r²SCAN run on NaBS₂ in No. 167, self-trapped hole (STH) finished: E_ST = 0.07 eV, level position above the VBM = 0.62 eV, structural distortion energy ΔE_dist = 0.55 eV
r²SCAN run on Rb₂Ag₄S₃ in No. 12, self-trapped hole (STH) (remark: no self-trapped carrier was found) finished: E_ST = 0.00 eV
r²SCAN+rVV10 run on HgGa₄Sb₄Te in No. 160, electron self-trapping (remark: no self-trapped carrier was found) finished: E_ST = 0.00 eV
r²SCAN run on Sr₆TiO₈ in No. 225, self-trapped hole (STH) finished: E_ST = 0.67 eV, level position above the VBM = 1.78 eV, structural distortion energy ΔE_dist = 1.11 eV
r²SCAN run on kotoite-type Mg₃(BO₃)₂, electron self-trapping (remark: the carrier may be free) finished: E_ST = 1.39 eV, depth of the level below the bottom of the conduction band = 4.31 eV, structural distortion energy ΔE_dist = 2.92 eV
r²SCAN run on Sr₂CaWO₆ in No. 87, electron self-trapping (remark: The perfect crystal gains by a distortion that a defect or a carrier set off in another calculation, so it is probably unstable at 0 K, and these numbers are for the undistorted form) finished: E_ST = 0.69 eV, depth of the level below the bottom of the conduction band = 1.39 eV, structural distortion energy ΔE_dist = 0.70 eV
r²SCAN run on ZnPt₃O₆ in No. 65, electron self-trapping (remark: no self-trapped carrier was found) finished: E_ST = 0.00 eV
r²SCAN run on Cu₂ZnGeSe₂S₂ in No. 31, electron self-trapping (remark: no self-trapped carrier was found) finished: E_ST = 0.00 eV
r²SCAN run on half-Heusler TbPtSb, electron self-trapping (remark: no self-trapped carrier was found) finished: E_ST = 0.00 eV
r²SCAN run on ZnSb₂O₄ in No. 135, self-trapped hole (STH) finished: E_ST = 0.32 eV, level position above the VBM = 1.03 eV, structural distortion energy ΔE_dist = 0.71 eV, hopping barrier = 0.08 eV
r²SCAN run on BaCa2Si3O9 in P-1, self-trapped hole finished: E_ST = 1.13 eV, level position above the VBM = 2.59 eV, structural distortion energy ΔE_dist = 1.46 eV
r²SCAN+rVV10 run on SrPTe₃ in No. 14, electron self-trapping (remark: no self-trapped carrier was found) finished: E_ST = 0.00 eV
r²SCAN run on α-Mg₂C₃, self-trapped hole (STH) (remark: no self-trapped carrier was found) finished: E_ST = 0.00 eV
r²SCAN+rVV10 run on MgCd₇Te₈ in No. 216, electron self-trapping (remark: no self-trapped carrier was found) finished: E_ST = 0.00 eV
r²SCAN+rVV10 run on HgCd₂S₃ in No. 9, electron self-trapping (remark: no self-trapped carrier was found) finished: E_ST = 0.00 eV
r²SCAN run on KTP-type KGeO(PO₄), electron self-trapping finished: E_ST = 0.60 eV, depth of the level below the bottom of the conduction band = 2.42 eV, structural distortion energy ΔE_dist = 1.82 eV, hopping barrier = 0.60 eV